Computed values

HSE run on Mn on Hf's site in free-standing monolayer 1T-HfSe2 (remark: a hybrid suits the metal reservoir poorly; a lower bound, as the guest's own compounds aren't counted; not checked against measurements) finished: neutral defect formation energy under Hf-rich conditions, with μ_Mn referenced to α-Mn = 3.18 eV, neutral defect formation energy under Se-rich conditions, with μ_Mn referenced to α-Mn = -1.47 eV
vdW-DF2 run on aniline adsorbed on bare Cu(111), coverage 1.14 per nm², intact (remark: the same calculation in r2SCAN+rVV10 missed its lab check) finished: adsorption energy (negative if bound) = -0.66 eV
PBEsol ΔSCF on r2SCAN+rVV10 geometries run on amorphous HfO2 with 6.7 OH groups/nm², Hf atom (in C8H25HfN4; bonded to 4 N, and to 2 O of the surface) of reacted Hf(NMe2)4 (turned into C8H25HfN4 (with H from the slab, on Hf and O)), coverage 0.84 × 10¹⁴ cm⁻² (remark: not checked against measurements; one small patch, and a learned potential made the glass; other products may be lower; less sure for a transition metal in a compound) finished: XPS chemical shift of Hf 4f7/2 with respect to Hf bonded to 4 N in TDMAHf vapor = 0.27 eV
a collision-limit estimate on r2SCAN-D4//PBE0-D3(BJ) run on gas-phase reaction Mo(C6H6)(CO)3 → Mo(C6H6)(CO)2 + CO (remark: not checked against measurements) finished: upper limit of log10 k∞ (k∞ in s⁻¹) at 200 °C = -8.3, upper limit of log10 k∞ (k∞ in s⁻¹) at 300 °C = -3.7, upper limit of log10 k∞ (k∞ in s⁻¹) at 400 °C = -0.4
r2SCAN on HSE06 geometries run on zinc-blende Si0.5Ge0.5, B_Ge–V_Si, an ordered alloy, charge 0, spin 1/2, about Cs symmetry, nucleus: Ge with 3 Si at 2.41 to 2.48 Å, 3.69 Å from the atom with the most spin, mean of 2 alike (remark: rough, as it's sensitive to the k-mesh; the isotropic part lacks core polarization) finished: isotropic component of the germanium-73 hyperfine tensor = -35.3 MHz, ⁷³Ge dipolar hyperfine constant T (A∥ = a_iso + 2T) = -2.01 MHz
PBEsol on r2SCAN+rVV10 geometries run on Ruddlesden-Popper Ca4Hf3O10, stress-free, space group P21/c, the ideal Ruddlesden-Popper cell's axes a ≤ b (remark: this method missed its lab check; the Ruddlesden-Popper cell can't hold tilts that may lower it) finished: optical dielectric constant along the a axis = 4.26, optical dielectric constant along the b axis = 4.26, optical permittivity ε_∞ along c = 4.21
B2GP-PLYP-D3(BJ)//ωB97X-D3(BJ) run on gas-phase ion-pair dissociation e⁻ + SiHClI → SiHI⁺ + Cl⁻ + e⁻ (remark: not checked against measurements) finished: thermochemical threshold at 0 K = 8.46 eV
HSE06 on r2SCAN geometries run on a-InGaO (In:Ga = 1:1), Ga atom (bonded to 4 O; 2.35 Å from the defect) at an O vacancy (charge +2; the missing O was bonded to 1 In and 2 Ga; nearest metals Ga at 2.3 Å, Ga at 2.3 Å, Ga at 2.6 Å, Ga at 2.8 Å and In at 3.1 Å) (remark: such values missed their lab check; a learned potential made the glass) finished: C_Q (e²qQ/h) of ⁷¹Ga = 14.0 MHz
ωB97X-D3(BJ) run on gas-phase abstraction Pt(MeCp)(CH3)3 + Cl → Pt(cyclo[C(CH2)CHCHCHCH])(CH3)3 + HCl finished: C–H bond distance (reacting bond, first reactant) = 1.10 Å, MBO of the reacting C–H bond in reactant 1 = 0.95, Hirshfeld partial charge on the Pt atom of the first reactant = 0.49 e, Hirshfeld atomic charge of the carbon at the reaction centre in the first reactant = -0.11 e
r²SCAN run on Pb3Ca5 [P63/mcm] finished: lattice constant a = 9.418 Å, c-axis length = 6.909 Å
r2SCAN+rVV10 run on Si(100)-(2×1), with one H on each dimer atom, after adsorbing 1.7 HCl per nm², removal of one surface atom as SiCl2(g), 1.18 nm² cell (remark: not checked against measurements; a rebuilt layer, which a real surface needn't reach; an upper bound) finished: E_removal (easiest site found, any ligands from the surface) = 5.25 eV
r2SCAN+rVV10 run on parallel bilayer of GaSe-type AlS on H-MoTe2 with its upper layer shifted 1/6 of the cell's long diagonal from AbA AbbA stacking, sites lettered from the bottom, anions in capitals, strained to a common lattice, AbA BccB is at 1/3 (remark: not checked against measurements) finished: energy relative to AbA BccB stacking = 40.76 meV per unit cell, interlayer distance between facing atomic planes = 3.788 Å, out-of-plane potential difference (top minus bottom, in vacuum) = 55.1 mV